1. ThScRu4 in F-43m: r2SCAN meta-GGA theoretical density 10.76 g/cc, energy above the convex hull of competing phases 102 meV per atom, cohesive energy Ec 6.15 eV/atom, DOS at EF 0.55 per eV per atom